Calculated properties

Within r2SCAN, Zr2MoRu5B2 (P4/mbm) is found to have a main component V_zz of the EFG tensor at Zr of -3.12 ×10²¹ V/m², an asymmetry parameter of the electric field gradient at Zr of 0.65, a Zr quadrupolar coupling magnitude of 13.3 MHz, a highest nuclear quadrupole resonance frequency of zirconium of 3.73 MHz, a main component V_zz of the EFG tensor at Mo of -0.39 ×10²¹ V/m² and an asymmetry parameter of the electric field gradient at Mo of 0.00.

The 237Np Mössbauer spectrum of Eu6NpO12 (R-3) was studied in r2SCAN, where its Np IS vs. NpAl2 equals -61 mm/s.

Within r2SCAN+rVV10, C16H17BrO4 (P2_1) is found to have an average electron effective mass of 18.00 m₀.

TlIn2SnBr5 (Cmc2_1) was studied in r2SCAN+rVV10, where its avg. Bader charge (Tl) equals 0.66 e, its avg. Bader charge (In) equals 0.73 e, its avg. Bader charge (Sn) equals 1.18 e and its avg. Bader charge (Br) equals -0.66 e.

Zr6ZnIn (P4/mmm) was studied in r2SCAN, where its partial DOS of Zr 4d states at E_F per eV and Zr atom equals 1.07, its partial DOS of Zn 3d states at E_F per eV and Zn atom equals 0.018, its partial DOS of In 5s states at E_F per eV and In atom equals 0.013 and its partial DOS of In 5p states at E_F per eV and In atom equals 0.15.

Within r2SCAN, Zr4GaAsN2 (P-6m2) is found to have a partial DOS of Zr 4d states at E_F per eV and Zr atom of 0.53, a partial DOS of Ga 4s states at E_F per eV and Ga atom of 0.031, a partial DOS of Ga 4p states at E_F per eV and Ga atom of 0.34, a partial DOS of As 4s states at E_F per eV and As atom of 0.013, a partial DOS of As 4p states at E_F per eV and As atom of 0.080 and a partial DOS of N 2p states at E_F per eV and N atom of 0.061.

Within r2SCAN, NbNi2Pd (Pmmn) is found to have a partial DOS of Nb 4d states at E_F per eV and Nb atom of 0.80, a partial DOS of Ni 3d states at E_F per eV and Ni atom of 0.52 and a partial DOS of Pd 4d states at E_F per eV and Pd atom of 0.31.

Within r2SCAN+rVV10, C13H8F2N4S (C2/c) is found to have an electron effective mass m_n* (density of states) of 4.0 m₀, an electron effective density of states (Nc) at 300 K of 2e+20 cm^-3, a CB1–CB2 separation of 0.18 eV, an effective mass of a hole (m*_h) of 7.3 m₀, a hole DOS mass m_dh of 8.1 m₀ and a hole effective density of states (Nv) at 300 K of 5.8e+20 cm^-3.

La4GaAsSe2 (P2/m) was studied in r2SCAN+rVV10, where its cell volume per atom equals 29.4 Å³ per atom.

Li2MnScS4 (P2/m) was studied in HSE06, where its theoretical single-spin-channel band gap equals 2.59 eV.

Ba2Zn3Ga5 (Ibam) was studied in r2SCAN, where its number of electrons in occupied 4p states per Ga atom equals 2.7 and its barycentre of the filled part of the Ga 4p band referenced to the Fermi energy equals -2.55 eV.

Within r2SCAN, La2Mg2Zn15 (R-3m) is found to have a worst-axis resistivity scaling figure of merit ρ_0 × λ of 22.7 ×10⁻¹⁶ Ω m².

Within r2SCAN, Nb3Si (I-4) is found to have a number of electrons in occupied 4d states per Nb atom of 4.2, a barycentre of the filled part of the Nb 4d band referenced to the Fermi energy of -2.04 eV, a number of electrons in occupied 3p states per Si atom of 2.9 and a barycentre of the filled part of the Si 3p band referenced to the Fermi energy of -3.37 eV.

Within r2SCAN+U+rVV10, AgCo2F12 (P-1) is found to have an in-plane hole mass of 6.9 m₀, a hole DOS mass m_dh of 7.2 m₀, a hole effective density of states (Nv) at 300 K of 4.8e+20 cm^-3, an energy separation to the next valence band of the same spin of 0.18 eV and an absolute energy difference between the majority- and minority-spin VBMs of 0.06 eV.

Ag3In (C2/m) was studied in r2SCAN, where its ħω_p equals 8.05 eV, its Fermi velocity v_F (rms) equals 13.1 ×10⁵ m/s, its resistivity–mean free path product (ρλ) equals 10.3 ×10⁻¹⁶ Ω m², its smallest intraband plasma frequency equals 7.66 eV, its largest principal value of ω_p equals 8.29 eV and its resistivity–mean free path product along the best axis equals 9.61 ×10⁻¹⁶ Ω m².

GdTeCl (P4/nmm) was studied in r2SCAN+rVV10, where its electron effective mass m_n* (density of states) equals 0.49 m₀, its electron effective density of states (Nc) at 300 K equals 8.7e+18 cm^-3, its gap to the next-higher conduction band in the same spin channel equals 0.47 eV, its effective mass of a hole (m*_h) equals 0.51 m₀, its hole DOS mass m_dh equals 1.2 m₀ and its hole effective density of states (Nv) at 300 K equals 3.3e+19 cm^-3.

Within r2SCAN+rVV10, KYCdCl6 (P-31c) is found to have a m_h (∥ ab) of 8.6 m₀ and a hole mass parallel to the c-axis of 21 m₀.

Within r2SCAN, RhInGa (P-62m) is found to have a worst-axis resistivity scaling figure of merit ρ_0 × λ of 19.5 ×10⁻¹⁶ Ω m².

CuMnIn2Te4 (I-42m) was studied in r2SCAN+rVV10, where its C11 equals 49.4 GPa, its C12 equals 32.1 GPa, its C13 equals 35.1 GPa, its C33 equals 48.5 GPa, its C44 equals 11.1 GPa and its C66 equals 7.6 GPa.

Within r2SCAN, Ce2Ni7-type Gd2Co7 is found to have a formation energy per atom of -0.07 eV/atom.

C10H10Cl4N6Zn (Cmc2_1) was studied in r2SCAN+rVV10, where its formation energy per atom equals -0.26 eV/atom.

Cr3Al (Pm-3n) was studied in HSE06, where its theoretical energy band gap equals 0.00 eV.

ilmenite-type cadmium metagermanate was studied in r2SCAN shifted to the HSE06 gap, where its refractive index extrapolated to infinite wavelength equals 1.97, its optical dielectric constant equals 3.87, its refractive index at 589 nm equals 2.01, its static electronic birefringence equals 0.013, its birefringence Δn at 589 nm equals 0.019 and its Abbe value equals 31.

Within r2SCAN, Y2Zn2Te (P-6m2) is found to have a ratio of absorption cross-section to particle volume for a small sphere suspended in water at wavelengths of 400 to 700 nm of 16 μm²/μm³ and a ratio of absorption cross-section to particle volume for a small sphere suspended in water at wavelengths of 700 to 1350 nm of 12 μm²/μm³.